* Na(NO3)2(O2) in No. 2: r2SCAN+rVV10 in-plane electron effective mass 30 m_0, electron DOS mass mde 20 m_0, 300 K effective density of conduction-band states NC 2.3e+21 cm^-3, splitting between the lowest CB and the next like-spin CB 1.37 eV, hole mass 6.3 m_0, in-plane hole effective mass m*h,∥ 8.2 m_0